As15 C1 F79 O1 in Pm, no. 6 by rev-vdW-DF2 => total magnetic moment per atom 0.0 μB per atom
Al3 Cr1 N12 Ta3 Zn5 in Pc, no. 7 by r2SCAN (remark: the magnetic order is undecided) => total magnetic moment per atom 0.2 μB per atom
downeyite (SeO2) by r2SCAN+rVV10 => total magnetic moment per atom 0.0 μB per atom
B1 O4 V1 in I-4, no. 82 by r2SCAN+rVV10 => total magnetic moment per atom 0.0 μB per atom
Mg4TiPd5 intermetallic in Cmmm, no. 65 by r2SCAN => total magnetic moment per atom 0.0 μB per atom
aluminum phosphide AlP in P6_3, no. 173 by r2SCAN => total magnetic moment per atom 0.0 μB per atom
Cl1 O12 Sb4 Tl2 Y1 in P-31c, no. 163 by r2SCAN+rVV10 => total magnetic moment per atom 0.0 μB per atom
chromium ruthenium boride CrRuB8 in P2_12_12, no. 18 by r2SCAN => total magnetic moment per atom 0.0 μB per atom
BiHf8Zr7O32 in P1 by r2SCAN => total magnetic moment per atom 0.0 μB per atom
cesium ruthenium phosphide CsRu2P2 in I4/mmm, no. 139 by r2SCAN => total magnetic moment per atom 0.0 μB per atom
cesium indium antimonide Cs3InSb2 in Ibam, no. 72 by r2SCAN+rVV10 => total magnetic moment per atom 0.0 μB per atom
hafnium ruthenium tin germanide Hf2Ru4SnGe in P4/mmm, no. 123 by r2SCAN => total magnetic moment per atom 0.0 μB per atom
Nb1 Rb1 S1 Se1 in P6_3mc, no. 186 by r2SCAN+rVV10 => total magnetic moment per atom 0.0 μB per atom
Ir5Al4Si in R-3m by r2SCAN (remark: the magnetic order is undecided) => total magnetic moment per atom 0.1 μB per atom
Ga9 Sb7 Se9 in P3m1, no. 156 by r2SCAN+D4 => total magnetic moment per atom 0.0 μB per atom
Fe2Co9Ru intermetallic in P-3m1, no. 164 by r2SCAN => total magnetic moment per atom 2.0 μB per atom
covellite CuS in P63/mmc by r2SCAN => total magnetic moment per atom 0.0 μB per atom
In5As4P in R3m by r2SCAN => total magnetic moment per atom 0.0 μB per atom
lanthanum nickel silicide LaNi4Si in Cmmm, no. 65 by PBEsol => total magnetic moment per atom 0.0 μB per atom
Al1 Ca1 O6 Pb1 Ta1 in R3, no. 146 by r2SCAN => total magnetic moment per atom 0.0 μB per atom
Al1 Cs1 Ge1 O4 in Pma2, no. 28 by r2SCAN => total magnetic moment per atom 0.0 μB per atom
lithium copper oxide LiCuO2 in P2_1/c, no. 14 by r2SCAN => total magnetic moment per atom 0.0 μB per atom
thallium yttrium manganese oxide TlY8Mn7O24 in P-1, no. 2 by r2SCAN+U => total magnetic moment per atom 0.7 μB per atom
Ga2 H4 P4 Zn1 in I-4, no. 82 by HSE06 => total magnetic moment per atom 0.0 μB per atom
SrMgSbCl in P63mc by r2SCAN+rVV10 => total magnetic moment per atom 0.0 μB per atom
hafnium zirconium sulfide HfZr2S in P4_2/n, no. 86 by r2SCAN => total magnetic moment per atom 0.0 μB per atom
Lu8 O27 Si8 in P1, no. 1 by r2SCAN => total magnetic moment per atom 0.0 μB per atom
hafnium tantalum silicide Hf2Ta3Si4 in Pnma, no. 62 by r2SCAN => total magnetic moment per atom 0.0 μB per atom
NaGaTaN3 in P63mc by r2SCAN => total magnetic moment per atom 0.0 μB per atom
α-AgSO4 in C2/c by r2SCAN+rVV10 => total magnetic moment per atom 0.0 μB per atom
Ge5 N8 Sr2 in Cc, no. 9 by PBEsol => total magnetic moment per atom 0.0 μB per atom
Ca1 Cd1 N4 Si2 in I-4, no. 82 by HSE06 => total magnetic moment per atom 0.0 μB per atom